DFT results

## hydroxylated α-Al2O3(0001), with 15.3 bridging OH per nm², after adsorbing 4.4 HCl per nm², reaction HCl(g) → HCl(surface, split or whole), 1.37 nm² cell
rev-vdW-DF2//r2SCAN+rVV10 results
remark: not checked against measurements
mean ΔE_rxn from zero up to this coverage: -0.68 eV
mean ΔE_rxn from 2.9 nm⁻² up to this coverage: -0.55 eV

## Cu ad-cluster of 5 atoms on Rh(111), energetically preferred 3D or upright adsorption geometry
PBEsol results
shortest Cu-Cu internuclear distance in the cluster: 2.39 angstrom
shortest interatomic distance to Rh in the surface: 2.45 angstrom
total Bader charge of the cluster: 0.46 e
total Hirshfeld spin moment of the cluster: 0.0 Bohr magnetons
cluster–support adhesion energy, E_adh (gas-phase cluster fixed in the adsorbed geometry as reference, positive for binding): 9.08 eV

## theta-CuAl2 (I4/mcm), Mg on Cu's site
r²SCAN results
remark: not checked against measurements
trace of the relaxation volume tensor: 12.3 Å^3
dE_f/dε for biaxial strain in the (001) plane, tension positive: -101 meV/%
strain derivative of the defect formation energy under uniaxial tension along [100]: -32 meV/%

## amorphous Si4O5N2, reaction Si-O + NH3 → Si-NH2 + H-O of one molecule with one Si-O bond, at one 1.61 Å bond picked as typical, with the attacked Si bonded to 3 O and 1 N, and the leaving O to 2 Si at an angle of 149° to the bond
r2SCAN on r2SCAN+rVV10 geometries results
remark: not checked against measurements; a learned potential made the glass
ΔE(free molecule + empty glass → pre-reaction complex): 0.54 eV

## the reaction SiH2I* → SiHI* + H* on Si-terminated tetragonal MoSi2(112)
rev-vdW-DF2 results
remark: not checked against measurements
ΔEr (each adsorbed species calculated separately): -0.38 eV

## free-standing (011) slab of polar orthorhombic (Pca21) Hf0.5Zr0.5O2 with 12 cation layers, c as the polar axis, Hf layers alternating with Zr layers, 37 Å² surface cell with 3 H2O added to each side and 1 H⁺ removed from the positive side and placed on the negative side
PBEsol on r2SCAN+rVV10 geometries results
remark: not checked against measurements
specific surface energy (mean of both faces, relative to the crystal and free H2O at 0 K): -0.2 J/m^2
excess energy over the bulk monoclinic (P21/c) polymorph and free H2O molecules at 0 K: 9.1 meV per cation
bulk energy of the parent phase with respect to monoclinic P21/c bulk: 55.2 meV per cation

## AlP (F-43m, No. 216), As_P at the (111) intrinsic stacking fault, defect charge of 0
PBEsol on rescaled r2SCAN geometries (VASP) results
remark: not checked against measurements
segregation energy at the site closest to the fault plane (negative = bound): -0.004 eV

## reaction Si(CH3)(OCH(CH2N(CH3)2)(CH3))* → SiOCH(CH2N(CH3)2)(CH3)* + CH3* on Cu(111)
optB88-vdW//rev-vdW-DF2 results
remark: not checked against measurements
ΔEr (each adsorbed species calculated separately): 1.17 eV

## alpha-GaN, N monovacancy neighboring a Si substitutional on Ga, spin-polarized, total moment 0 μB at charge state +2 and 1 μB at charge state +1
HSE06 results
remark: the pair isn't bound at some charges; such values missed their lab check
emission bandwidth at 0 K for hole capture by a center of charge +1: 0.38 eV

## MoO2Br on the (110) surface of molybdenum
detailed balance with unit sticking on rev-vdW-DF2 results
remark: this method missed its lab check on binding energies; some starts fell apart, so it may be short-lived
log10 of the rate constant for desorption in s⁻¹ at 200 °C: -40.3
log10 of the rate constant for desorption in s⁻¹ at 300 °C: -30.0
log10 of the rate constant for desorption in s⁻¹ at 400 °C: -22.8

## a single Ru adatom at an A step (with a square microfacet), with Sn in every third site of its edge, of Ru(0001)
transition-state theory on r2SCAN+rVV10 with PBEsol's prefactor results
remark: this method missed its lab check on barriers; the adatom is metastable, as it's lower once it enters or rearranges the surface; functionals disagree on its spin; the slab's magnetism may be an artefact; the added element's arrangement is assumed
terrace hopping rate per path at 25 °C: 3700 s⁻¹
terrace hopping rate per path at 100 °C: 230000 s⁻¹
terrace hopping rate per path at 250 °C: 2.6e+07 s⁻¹
terrace hopping rate per path at 400 °C: 3.6e+08 s⁻¹

## bare Si(100), with buckled dimers (p(2×2)) versus methylated amorphous SiO2 (a model of SiOCH), with 2.8 Si-CH3 and 1.4 OH per nm², initial uptake of methylsilane with no inhibitor, precursor at 10 Pa
transition-state theory on optB88-vdW//r2SCAN+rVV10 (no better than guessing on published processes) results
remark: r2SCAN+rVV10 missed its lab check on sticking probabilities; first steps on ideal surfaces, not a film's selectivity; one patch of a glass that a learned potential made; the limits are for a further step that takes 1 s or no time; the slab may have a lower form; this approach missed its lab check on selectivity; uptake on bare Si may be too low
lower limit of log₁₀[r_uptake(bare Si)/r_uptake(SiOCH)] at 600 °C: 6.4
upper limit at 600 °C of log10(uptake rate on bare Si / uptake rate on SiOCH): 7.5

## vdW heterojunction of 1L PtSe2 on 1L GaSe with antiparallel AbbA-CbA stacking order, bottom-up stacking notation, uppercase anions, strained into a commensurate 1×1 cell
LDA results
remark: not checked against measurements
valence band maximum with respect to the top-surface vacuum level: -5.490 eV
energy of the conduction band bottom with the top-side vacuum level set to zero: -4.489 eV

## NiAl(110) (clean surface), C atom (in CH3Zn; bonded to 3 H and Zn) of reacted ZnMe2 (split into CH3Zn (on Al and Ni) and CH3 (on Al and Ni)), adsorbate coverage of 1.08 per nm²
PBEsol ΔSCF on r2SCAN+rVV10 geometries results
remark: not checked against measurements; other products may be lower; the hole is probably overscreened in this small cell
core-level C 1s binding-energy shift (relative to C bonded to 3 H and Zn in gaseous ZnMe2, after adding the adsorbate-free surface's work function): -1.54 eV

## gaseous TaI⁻, anion of: tantalum monoiodide
ωB97M-V//ωB97X-D3(BJ) results
GS spin multiplicity: 4

## Gd,Ga-codoped m-ZrO2 (P21/c), 3.12% Gd and 3.12% Ga per cation site, compensating V_O on 1.56% of O sites, fully relaxed, single Zr30GdGaO63 SQS
r2SCAN+rVV10 results
effective coordination number around O: 3.4
average bond length lav of O: 2.137 angstrom